Formula & System & Functional & Remark & Result \\
\hline
monoclinic (P21/c) ZrO2 with La on 12.5% of the cation sites and W on 6.25% of the cation sites & stress-free, one quasi-random Zr26La4W2O64 cell & HSE06 & not checked against measurements; the monoclinic phase is strongly distorted & calculated E_gap (counting any defect levels) 4.4 eV \\
tetragonal (P42/nmc) HfO2 with Al on 12.5% of the cation sites and W on 6.25% of the cation sites & stress-free, one quasi-random Hf26Al4W2O64 cell & LDA & not checked against measurements; the tetragonal cell is distorted, and is tetragonal only on average & calculated E_gap (counting any defect levels) 2.8 eV \\
polar Pca2₁ HfO₂ with cation-site fractions of 6.25% Al and 6.25% V & all stresses relaxed to zero, one SQS model Hf₂₈Al₂V₂O₆₄, homogeneous (not domain-wall) switching with polar and spacer layers swapped & HSE06 on r²SCAN+rVV10 geometries & - & calculated E_gap (at the transition state) 3.4 eV \\
5-layer stack of InSe in AbbA CaaC BccB CaaC AbbA stacking & stacking listed bottom to top, anions in uppercase & optB86b-vdW & not checked against measurements & calculated E_gap 0.6 eV \\